monoclinic HfO2 (P2_1/c), Mg_Hf-Nb_Hf, q = -2, S = 1/2, approximately C1 symmetry; r2SCAN on HSE06 geometries; integrated spin density summed over all Hf sites 0.05 electrons; integrated spin density summed over all Mg sites 0.00 electrons; integrated spin density summed over all Nb sites 0.75 electrons; integrated spin density summed over all O sites 0.20 electrons